Formula; Symmetry; System; Method; Remark; Result
Te on P's site in free-standing monolayer phosphorene; -; -; rev-vdW-DF2; such values missed their lab check; "transition level above valence band (+1/0) 0.08 eV; transition level below conduction band (+1/0) 0.70 eV; transition level relative to the vacuum level (+1/0) -5.07 eV; transition level above valence band (0/-1) 0.91 eV; transition level below conduction band (0/-1) -0.13 eV; transition level relative to the vacuum level (0/-1) -4.24 eV"
monoclinic HfO2; P21/c; interstitial Rh, net spin 0 μB at charge +3 and 1 μB at charge +2; HISS; "an unsure charge correction; this method missed its lab check"; "transition level above valence band (+3/+2) 1.74 eV; transition level below conduction band (+3/+2) 4.83 eV"
Bi on Se's site in free-standing monolayer SnSe (puckered); -; -; HSE06; such values missed their lab check; "transition level above valence band (+1/0) 0.38 eV; transition level below conduction band (+1/0) 1.22 eV; transition level relative to the vacuum level (+1/0) -4.39 eV; transition level above valence band (0/-1) 0.61 eV; transition level below conduction band (0/-1) 0.99 eV; transition level relative to the vacuum level (0/-1) -4.16 eV"
β-Si₃N₄; -; nearest-neighbor B(Si)–C(Si) pair, most favourable atomic arrangement for each defect charge; DD-r2SCAN; "the pair may not be bound; its two charges lie on unlike sites or axes; not checked against measurements"; "transition level above valence band (0/-1) 2.00 eV; pressure coefficient of the transition level's height above the valence band (0/-1) -40 meV/GPa; pressure coefficient of the transition level's depth below the conduction band (0/-1) 54 meV/GPa"
4H-SiC; -; point defect Sr(C), site 2a, first coordination shell 4 × Si, average site–Si distance 1.89 Å; r2SCAN with HSE06 band edges; "an unsure finite-size correction; the host's gap may be too narrow"; "transition level above valence band (+4/+3) 0.60 eV; transition level below conduction band (+4/+3) 2.54 eV"
cubic ZnTe; -; point defect Siᵢ; r2SCAN+rVV10 with HSE06 band edges; "a lower state may be missing; spin-orbit coupling matters here, and is left out"; "transition level above valence band (+2/0) 1.15 eV; transition level below conduction band (+2/0) 1.17 eV"
wurtzite ZnO; -; point defect V(Zn), spin state with total moment 1 μB for defect charge -1 and 0 μB for defect charge -2; r²SCAN; this method missed its lab check; "transition level above valence band (-1/-2) 0.58 eV; transition level below conduction band (-1/-2) 0.67 eV"
diamond cubic Si; Fd-3m; Mg on Si's site, in its lowest form at each charge; r²SCAN; -; "transition level above valence band (0/-1) 0.31 eV; pressure coefficient of the transition level's height above the valence band (0/-1) -3 meV/GPa; pressure coefficient of the transition level's depth below the conduction band (0/-1) -14 meV/GPa"
S-on-Mo substitutional defect in suspended monolayer 2H-MoS₂ subjected to 4% equibiaxial tension; -; -; rev-vdW-DF2; such values missed their lab check; "transition level above valence band (+1/0) -0.42 eV; transition level below conduction band (+1/0) 1.32 eV; transition level relative to the vacuum level (+1/0) -6.36 eV; transition level above valence band (0/-1) 1.04 eV; transition level below conduction band (0/-1) -0.14 eV; transition level relative to the vacuum level (0/-1) -4.90 eV"
alpha-Al2O3; R-3c; interstitial H, net spin 0 μB at charge +1 and 1 μB at charge 0; HISS; "one charge is never the lowest (negative U); this method missed its lab check"; "transition level above valence band (+1/0) 6.80 eV; transition level below conduction band (+1/0) 2.65 eV"
α-SnO; -; point defect B(Sn); DD-RSH-CAM + a hydrogenic model with r2SCAN's band mass; "an unsure finite-size correction; the host's gap may be too wide; this method missed its lab check"; "transition level above valence band (+1/0) 0.49 eV; transition level below conduction band (+1/0) 0.01 eV"
rhombohedral LaAlO3; R-3c; Ru on Al's site; r2SCAN with HSE06 band edges; "less sure for a partly filled d or f shell; r2SCAN misplaces the host's 4f levels; the host's gap may be too narrow"; "transition level above valence band (+2/+1) 2.15 eV; transition level below conduction band (+2/+1) 3.17 eV; transition level above valence band (+1/0) 2.75 eV; transition level below conduction band (+1/0) 2.57 eV; transition level above valence band (0/-1) 3.42 eV; transition level below conduction band (0/-1) 1.90 eV"
interstitial C inside the layer in free-standing monolayer 1T-HfS2; -; -; r2SCAN+rVV10; "the same atoms are lower as another defect; such values missed their lab check"; "transition level above valence band (+2/0) 0.46 eV; transition level below conduction band (+2/0) 1.16 eV; transition level relative to the vacuum level (+2/0) -6.25 eV"
(OH)_Te in free-standing monolayer 2H-MoTe₂; -; -; HSE06; "the same atoms are lower as another defect; such values missed their lab check"; "transition level above valence band (+1/0) 0.85 eV; transition level below conduction band (+1/0) 0.72 eV; transition level relative to the vacuum level (+1/0) -4.37 eV; transition level above valence band (0/-1) 1.37 eV; transition level below conduction band (0/-1) 0.20 eV; transition level relative to the vacuum level (0/-1) -3.85 eV"
a vacancy of Ti in free-standing monolayer TiS3; -; -; dielectric-dependent range-separated hybrid r2SCAN; "the same atoms are lower as another defect; such values missed their lab check"; "transition level above valence band (0/-1) 1.03 eV; transition level below conduction band (0/-1) 0.48 eV; transition level relative to the vacuum level (0/-1) -5.00 eV"
wurtzite AlN; -; point defect B(Al), spin state with total moment 1 μB for defect charge +1 and 0 μB for defect charge 0; r²SCAN; this method missed its lab check; "transition level above valence band (+1/0) 0.07 eV; transition level below conduction band (+1/0) 4.83 eV"